Simulation summary

| Compound | Space group | Case | Theory | Remark | Formation energy [eV per atom] | measured |
|---|---|---|---|---|---|---|
| C1 Co3 Ga1 | Pm-3m | - | r²SCAN+rVV10 | - | 0.01 | - |
| Au1 Ce2 Cu1 O2 S2 | P21/m | - | SevenNet-l3i5 (machine-learned potential) | - | -1.88 | - |
| Al1 Fe4 Hf3 | R-3m | - | RPA@r²SCAN | - | -0.28 | - |
| In3 Rh4 Sc1 | Pmmm | - | MS-PBEl | - | -0.64 | - |
| Pb3Si2C3 | Fmm2 | - | DFT (LDA) | doubtful: it includes the strain energy of another functional's geometry | 0.82 | - |
| C1 Si1 Ta2 | P63/mmc | - | RPA@r²SCAN | - | -0.58 | - |
| Hg1 Mn2 S2 Te1 | Imm2 | - | vdW-DF | not the ground state; doubtful: it includes the strain energy of another functional's geometry | -0.43 | - |
| Ge2 Ru1 | P4/mmm | - | WC | doubtful: it includes the strain energy of another functional's geometry | -0.18 | - |
| CaLaIrNi | Amm2 | - | DFT (LDA) | doubtful: it includes the strain energy of another functional's geometry | -0.38 | - |
| Sr4In2N | I41/amd | - | BLYP | doubtful: it includes the strain energy of another functional's geometry | -0.70 | - |
| VSnO4 | Pmc21 | - | hybrid DFT (HSE06) | doubtful: it includes the strain energy of another functional's geometry | -2.01 | - |
| N3 Nb2 Ta1 | I4/mmm | - | DFT (PBEsol) | - | -1.17 | - |
| Cd2 Cu1 Ga1 Se4 | Pmn21 | - | DFT (r2SCAN) | - | -0.65 | - |
| CsMg4Bi3 | P4/mmm | - | LAK | - | -0.35 | - |
| Al4 Co3 Ni1 | Im-3m | - | RPA@PBEsol | doubtful: it includes the strain energy of another functional's geometry | -0.49 | - |
| Ga3 Nb2 Ti1 | Cmmm | - | DFT (r2SCAN) | - | -0.40 | - |
| Al2 Ca2 O5 | Immm | - | hybrid DFT (HSE06) | - | -2.83 | Al2 Ca2 O5 (phase not stated): formation enthalpy = -704 kcal/mol (298 K) |
| Mg1 Ni2 Sb2 Zr1 | R3m | - | WC | doubtful: it includes the strain energy of another functional's geometry | -0.65 | - |
| Pd1 Pt2 Rh1 Sc4 | R-3m | - | mBEEF | - | -1.21 | - |
| Al3 Co2 Fe7 | Immm | Immm-ordered, unlike-pair fraction 33% | DFT (r2SCAN) | doubtful: it includes the strain energy of another functional's geometry | -0.22 | - |
| Se6 Sn1 Zr2 | P-31m | - | optB88-vdW | - | -1.05 | - |
| Cu3 Ti1 | Pm-3m | - | r²SCAN+rVV10 | - | 0.12 | - |
| Sr2AuBiO6 | C2/m | - | DFT (PBEsol) | - | -1.68 | - |
| Al2 Ba2 O5 | P4/mmm | - | DFT (r2SCAN) | doubtful: two programs disagree under PBEsol | -3.08 | - |
| La2 Lu1 O9 Y3 | P3m1 | - | hybrid DFT (HSE06) | - | -3.63 | - |
| C4 Si2 V1 W1 | P3m1 | - | DFT (PBEsol) | - | 0.08 | - |
| BiGa2FeO6 | R3 | - | hybrid DFT (HSE06) | not the ground state | -1.57 | - |
| S1 Sb1 Sc2 | R-3m | - | DFT (PBEsol) | - | -1.46 | - |
| CClP | I4mm | - | rVV10 | - | 0.61 | - |
| Fe1 In1 La3 S7 | P63 | - | PET-OMat-S (machine-learned potential) | not the ground state | -1.53 | - |
| Mn1 Se5 Ta1 | P21/m | - | DFT (PBEsol) | not the ground state; doubtful: it includes the strain energy of another functional's geometry | -0.56 | - |
| C6H6N2O2Te | P-1 | - | MACE-MPA-0+D3(BJ) (machine-learned potential) | - | -0.16 | - |